With r2SCAN+rVV10, we obtain for the band of the Si-O stretch of O bonded to In and Si (one mode per cell) at the reacting site before the step In-O-H* + HfCl4 → In-O-HfCl3* + HCl (earlier: InMe3 binds at O-H and loses Me as CH4, then H2O replaces the grafted group's Me with OH, releasing CH4 (twice)) on α-cristobalite SiO2(101) with 4.9 single silanols per nm² (1.6 nm² cell) (remark: such values missed their lab check in r2SCAN+rVV10) a harmonic frequency of 1046 cm⁻¹ and a harmonic vibrational frequency upon H-to-D isotopic substitution of 1047 cm⁻¹.